Computed values

HfO2 [Pca21], Mg on Hf's site next to a vacancy of O, charge +1, spin 1/2, on the O site with 3 Hf at a mean 2.10 Å, about C1 symmetry, nucleus: O with 1 Mg at 2.06 Å and 3 Hf at 2.10 to 2.21 Å, 2.86 Å from the atom with the most spin; r²SCAN on HSE06 geometries (remark: this charge is never the stable one; the electron may be partly the host's own; the sign means little, as η is near 1); quadrupolar coupling constant χ of oxygen-17: 1.27 MHz